First-principles data

Formula	Symmetry	Functional	Reflectance at 450 nm [%]	Reflectance at 550 nm [%]	Reflectance at 633 nm [%]	Reflectance at 650 nm [%]
CaLaAl2	Amm2	DFT (r2SCAN)	56	55	50	52